crystal & system & functional & remark & result \\
\hline
gas-phase formation of ScBr$_2$I and SiH$_2$BrI from ScBr$_3$ and SiH$_2$I$_2$ via ligand exchange & - & transition-state theory with Eckart tunneling on PBE0-D3(BJ)//ωB97X-D3(BJ) & not checked against measurements & decadic logarithm of the reaction rate constant in cm³ per molecule per second at 100 °C in the high-pressure limit -16.2; decadic logarithm of the reaction rate constant in cm³ per molecule per second at 200 °C in the high-pressure limit -16.0; decadic logarithm of the reaction rate constant in cm³ per molecule per second at 300 °C in the high-pressure limit -15.9; decadic logarithm of the reaction rate constant in cm³ per molecule per second at 400 °C in the high-pressure limit -15.8 \\
initially bare rutile-phase GeO$_2$(110) with O replaced by F (2 F per O) at an areal density of 2.8 O nm⁻² & reaction O(surface) + F2(g) → 2 F(surface) + 1/2 O2(g), 1.07 nm² cell & RPBE//r2SCAN+rVV10 & not checked against measurements; sensitive to the slab's thickness & average reaction energy from zero to this coverage -3.97 eV \\
anatase TiO$_2$(001) after O-to-Br exchange of 5.5 O atoms/nm² (2 Br per O removed), starting from the clean surface & 1.28 nm² cell & r2SCAN+rVV10 & a rebuilt layer, which a real surface needn't reach; from a provisional projection; the starting surface has a lower form & pre-modification mean ICOHP of the back bonds to O that survive, at surface Ti that becomes bonded to 1 added Br -4.18 eV; final-state average ICOHP of the unbroken back bonds to O of surface Ti atoms having 1 added Br neighbors -4.73 eV \\
GeH$_2$(SiH$_3$)–SiH$_3$ + H2O (aqueous Ge–Si cleavage, SiGe cluster model) & no further explicit waters, etchant at 1 mol/L, direct path with no adduct & PBE0-D3(BJ)/SMD//B3LYP-D4 & this method missed its lab check; the change with temperature is unreliable; ωB97M-V's barriers for Ge and SiGe are far above those from measured etch rates & log10(k$_{Eyring}$/s⁻¹) per bond at 80 °C in pure water -18.9; log10(k$_{Eyring}$/s⁻¹) per bond at 160 °C in pure water -13.7 \\